crystal; case; functional; remark; result
Ru(0001) slab with H adatoms in threefold fcc sites at full monolayer coverage; Ru atom (bonded to 4 O) of intact adsorbed RuO4, coverage 0.99 × 10¹⁴ cm⁻²; r2SCAN ΔSCF on r2SCAN+rVV10 geometries; "its lab check passed, but had no case like this; at best metastable, as a reacted form is lower; less sure for a transition metal in a compound"; "core-level Ru 3d5/2 binding energy (from the Fermi level, calibrated to one measured line) 283.49 eV; core-level Ru 3d5/2 binding-energy shift (relative to the substrate's own line) 3.49 eV; initial-state part of the Ru 3d5/2 shift (relative to the substrate's own line) 3.41 eV; final-state (screening) part of the Ru 3d5/2 shift (relative to the substrate's own line) 0.08 eV"
bare RuAl(110); "surface Ru atom (bonded to H, 6 Al and 4 Ru; 0.1 Å above the adsorbate-free surface's top heavy atom) beside reacted SiH2(NMe2)2 (split into C4H12N2Si (on Al and Ru) and 2 × H (on Ru)), coverage 1.00 per nm²"; RPBE ΔSCF on r2SCAN+rVV10 geometries; "its lab check passed, but had no case like this; its calibration, in a metal, may not carry over; other products may be lower"; core-level Ru 3d5/2 binding energy (from the Fermi level, calibrated to one measured line) 278.64 eV